Relaxed structures from a DFT study of the gas-phase ligand exchange Rh(hfac)(CO)2 + AlH(CH3)2 → RhH(CO)2 + Al(hfac)(CH3)2; hfac: hexafluoroacetylacetonate

They can include metastable forms and fragments. Learned potentials proposed many of the starting structures.

The products' complex (1 Al, 9 C, 6 F, 8 H, 4 O and 1 Rh atoms, singlet), relaxed in ωB97X-D3(BJ):
29
pbc="F F F"
Rh 0.148 1.03 -2.15
C -1.326 2.243 -2.047
O -2.192 2.968 -1.914
C -0.818 -0.473 -2.878
O -1.387 -1.41 -3.183
O -0.302 1.216 1.054
C -1.294 0.517 1.385
C -1.418 -0.871 1.241
H -2.326 -1.379 1.553
C -0.323 -1.601 0.775
O 0.785 -1.133 0.394
C -0.4 -3.141 0.698
F -0.246 -3.533 -0.575
F -1.574 -3.612 1.142
F 0.577 -3.689 1.432
C -2.448 1.329 2.014
F -3.474 0.547 2.382
F -2.012 1.986 3.096
F -2.904 2.225 1.128
Al 1.168 0.665 -0.022
C 2.763 1.213 0.948
H 2.502 1.847 1.812
H 3.457 1.793 0.317
H 3.323 0.347 1.339
C 1.913 -0.164 -2.089
H 1.746 -1.237 -2.25
H 2.357 0.277 -3.001
H 2.729 -0.091 -1.343
H 0.974 2.13 -1.256

An intermediate (1 Al, 9 C, 6 F, 8 H, 4 O and 1 Rh atoms, singlet), relaxed in ωB97X-D3(BJ):
29
pbc="F F F"
Rh 0.216 2.003 -0.994
C 1.513 2.985 0.106
O 2.221 3.544 0.791
C -1.014 3.372 -0.983
O -1.789 4.206 -0.987
O 1.482 0.361 -1.228
C 1.953 -0.59 -0.59
C 1.59 -1.107 0.682
H 2.265 -1.834 1.127
C 0.457 -0.762 1.395
O -0.52 -0.028 1.048
C 0.286 -1.322 2.826
F 0.209 -0.308 3.701
F 1.3 -2.116 3.201
F -0.848 -2.033 2.904
C 3.128 -1.327 -1.296
F 2.703 -2.523 -1.737
F 4.145 -1.538 -0.441
F 3.591 -0.632 -2.332
Al -1.621 0.218 -0.411
C -3.211 1.171 0.19
H -3.912 0.486 0.697
H -3.759 1.63 -0.652
H -2.971 1.977 0.904
C -1.62 -1.487 -1.366
H -2.047 -2.292 -0.742
H -2.23 -1.432 -2.284
H -0.61 -1.81 -1.671
H -0.907 1.19 -1.857

The reactants' complex (1 Al, 9 C, 6 F, 8 H, 4 O and 1 Rh atoms, singlet), relaxed in ωB97X-D3(BJ):
29
pbc="F F F"
Rh -0.163 1.852 -0.35
C 0.282 2.683 -1.931
O 0.582 3.198 -2.902
C -1.946 1.242 -0.972
O -2.913 0.83 -1.395
O -0.096 -1.207 -0.87
C -0.805 -1.784 0.009
C -1.1 -1.409 1.311
H -1.626 -2.143 1.918
C -0.8 -0.179 1.949
O -0.386 0.897 1.485
C -1.114 -0.085 3.469
F -2.256 0.607 3.637
F -0.134 0.557 4.109
F -1.272 -1.286 4.043
C -1.405 -3.109 -0.521
F -2.228 -2.841 -1.548
F -2.106 -3.777 0.407
F -0.429 -3.913 -0.962
Al 1.335 -0.031 -0.89
C 1.737 2.403 0.296
H 1.642 3.489 0.474
H 2.605 2.265 -0.37
H 1.944 1.903 1.252
C 2.005 0.079 -2.717
H 1.196 0.202 -3.455
H 2.712 0.914 -2.855
H 2.544 -0.849 -2.977
H 2.195 -0.508 0.355
